Computed values

monoclinic ZrO2 [P21/c], F on O's site next to Y on Zr's site, charge +1, spin 1/2, on the O site with 3 Zr at a mean 2.09 Å, about C1 symmetry, nucleus: Zr with 7 O at 2.06 to 2.27 Å, 4.3 Å from the atom with the most spin by DD-PBE0 on HSE06 geometries → ⁹¹Zr quadrupole coupling constant CQ -32.9 MHz, local spin population from Voronoi analysis 0.000 electrons
ordered Hf0.5Zr0.5O2 [Pc], F–Y complex (FO–YHf), polar orthorhombic phase, Hf and Zr in alternate (001) planes, charge +1, spin 1/2, on the O site with 2 Hf and 1 Zr at a mean 2.11 Å, about C1 symmetry, nucleus: Zr with 7 O at 2.05 to 2.24 Å, 2.17 Å from the atom with the most spin by DD-PBE0 on HSE06 geometries (remark: a lower, rearranged state exists) → ⁹¹Zr quadrupole coupling constant CQ 31.1 MHz, local spin population from Voronoi analysis -0.020 electrons